Within r2SCAN+rVV10, a 6-layer stack of BN in Ab Bc Ca Bc Ca Bc stacking (sites labeled bottom to top, uppercase for anions and lowercase for cations) (remark: not checked against measurements) is found to have a valence-band maximum (VBM) at K vs. vacuum above the slab of -5.970 eV, a layer 1 character of the valence-band maximum (bottom layer = 1) of 100 %, a layer 2 character of the valence-band maximum (bottom layer = 1) of 0.00 %, a layer 3 character of the valence-band maximum (bottom layer = 1) of 0.00 %, a layer 4 character of the valence-band maximum (bottom layer = 1) of 0.00 % and a layer 5 character of the valence-band maximum (bottom layer = 1) of 0.00 %.
AbC BaC-stacked PtSSe on SnS2, with PtSSe ordered S-Pt-Se from the bottom (anion positions in capital letters, lowest plane first, strained to remove the lattice mismatch) was studied in r2SCAN+rVV10 (remark: not checked against measurements), where its vacuum-aligned VBM (upper-side vacuum as zero, at 0.31 of the Γ-to-K path) equals -5.718 eV, its layer 1 character of the valence-band maximum (bottom layer = 1) equals 12 %, its layer 2 character of the valence-band maximum (bottom layer = 1) equals 88 %, its M-valley conduction band edge Ec relative to the vacuum level on the upper side equals -4.635 eV, its CBM weight on layer 1 from the bottom equals 97 % and its CBM weight on layer 2 from the bottom equals 3 %.
Within optB86b-vdW, an antiparallel bilayer of GaSe-type AlS in AbbA CbbC stacking (sites labeled bottom to top, uppercase for anions and lowercase for cations) (remark: not checked against measurements) is found to have an energy of the valence band top measured from the vacuum level above of -6.183 eV and an EC − E_vac,top of -4.294 eV.
CuInP2Se6 (monolayer, CuInP2S6-type) (+1% in-plane biaxial strain, relaxation started from the polar phase, upward polarization) was studied in HSE06 on r2SCAN+rVV10 geometries (remark: not checked against measurements), where its valence-band maximum (VBM) at K vs. vacuum above the slab equals -6.115 eV and its Γ-valley conduction band edge Ec relative to the vacuum level on the upper side equals -4.143 eV.
an AbA CaC AbA BcB CaC AbA-stacked 6-layer WS2 (sites labeled bottom to top, uppercase for anions and lowercase for cations) was studied in rev-vdW-DF2 with spin-orbit coupling (remark: not checked against measurements), where its VB edge position at Γ relative to E_vac on the upper side equals -5.447 eV, its layer 1 character of the valence-band maximum (bottom layer = 1) equals 0.00 %, its layer 2 character of the valence-band maximum (bottom layer = 1) equals 2 %, its layer 3 character of the valence-band maximum (bottom layer = 1) equals 9 %, its layer 4 character of the valence-band maximum (bottom layer = 1) equals 29 % and its layer 5 character of the valence-band maximum (bottom layer = 1) equals 44 %.
a bilayer of ZrSSe (S-Zr-Se from the bottom) on PtSe2 in AbC BcA stacking (sites lettered from the bottom, anions in capitals, strained to a common lattice) was studied in r2SCAN+rVV10 (remark: not checked against measurements), where its vacuum-aligned VBM (upper-side vacuum as zero, at 0.21 of the Γ-to-K path) equals -6.084 eV, its layer 1 character of the valence-band maximum (bottom layer = 1) equals 86 %, its layer 2 character of the valence-band maximum (bottom layer = 1) equals 14 %, its M-valley conduction band edge Ec relative to the vacuum level on the upper side equals -5.234 eV, its CBM weight on layer 1 from the bottom equals 1 % and its CBM weight on layer 2 from the bottom equals 99 %.
an antiparallel bilayer of WGe2N4 in AbBcBbA BaAcAaB stacking (sites lettered from the bottom, anions in capitals) was studied in rev-vdW-DF2 with spin-orbit coupling (remark: not checked against measurements), where its vacuum-aligned VBM (upper-side vacuum as zero, at 0.09 of the Γ-to-K path) equals -5.462 eV, its layer 1 character of the valence-band maximum (bottom layer = 1) equals 50 %, its layer 2 character of the valence-band maximum (bottom layer = 1) equals 50 %, its CB edge position (K point) vs. top vacuum level equals -4.283 eV, its CBM weight on layer 1 from the bottom equals 50 % and its CBM weight on layer 2 from the bottom equals 50 %.
a 5-layer stack of InSe in AbbA BccB CaaC BccB CaaC stacking (sites lettered from the bottom, anions in capitals) was studied in LDA (remark: not checked against measurements), where its energy of the valence band top measured from the vacuum level above equals -5.501 eV and its EC − E_vac,top equals -4.913 eV.
the AbC AcB antiparallel stacking of bilayer CdI2-type CaBr2 (sites labeled bottom to top, uppercase for anions and lowercase for cations) was studied in HSE06 on r2SCAN+rVV10 geometries (remark: not checked against measurements), where its vacuum-aligned VBM (upper-side vacuum as zero, at 0.20 of the Γ-to-K path) equals -8.292 eV, its layer 1 character of the valence-band maximum (bottom layer = 1) equals 46 %, its layer 2 character of the valence-band maximum (bottom layer = 1) equals 54 %, its M-valley conduction band edge Ec relative to the vacuum level on the upper side equals -2.167 eV, its CBM weight on layer 1 from the bottom equals 68 % and its CBM weight on layer 2 from the bottom equals 32 %.
Within HSE06 on r2SCAN+rVV10 geometries, a bilayer of H-MoSTe (S-Mo-Te from the bottom) on H-MoSTe (Te-Mo-S from the bottom) in AbA CbC stacking (sites labeled bottom to top, uppercase for anions and lowercase for cations) (remark: not checked against measurements) is found to have a VB edge position at Γ relative to E_vac on the upper side of -3.930 eV, a layer 1 character of the valence-band maximum (bottom layer = 1) of 50 %, a layer 2 character of the valence-band maximum (bottom layer = 1) of 50 %, a CB edge position (K point) vs. top vacuum level of -3.235 eV, a CBM weight on layer 1 from the bottom of 50 % and a CBM weight on layer 2 from the bottom of 50 %.
an α-In2Se3-type monolayer of GaInSe2Te (Se-Ga-Te-In-Se from the bottom) (relaxed from a polar start, fourfold metal below and sixfold above) was studied in r2SCAN+rVV10 (remark: not checked against measurements; rough, as the gap is nearly or fully closed; another form is lower than the polar one), where its VB edge position at Γ relative to E_vac on the upper side equals -5.624 eV and its EC − E_vac (vacuum above, CBM at k = Γ + 0.09(M − Γ)) equals -5.633 eV.
Within LDA, a parallel bilayer of CdCl2 in AbC AbC stacking (sites lettered from the bottom, anions in capitals) (remark: not checked against measurements) is found to have an energy of the valence band top measured from the vacuum level above of -7.953 eV and an EC − E_vac,top of -4.254 eV.